Simulation summary

| formula | symmetry | system | functional | remark | result |
|---|---|---|---|---|---|
| KLiS2 | P3m1 | - | PBEsol | without LO-TO splitting | top optical phonon 466 cm-1 |
| AuSbBiBr | P3m1, No. 156 | at 2 GPa | r2SCAN+rVV10 | - | density of states within about 0.4 eV of the Fermi level 0.463 states/eV per atom |
| BiSbSTe2 | - | sheet | HSE03 | - | theoretical band gap 1.57 eV |
| Pb₂RuNbO₆ | P4/mmm, No. 123 | - | PW91 | - | density of states within about 0.2 eV of the Fermi level 0.275 states/eV per atom; spin polarisation near the Fermi level -52.49 %; largest spin moment on one atom 0.816 μB |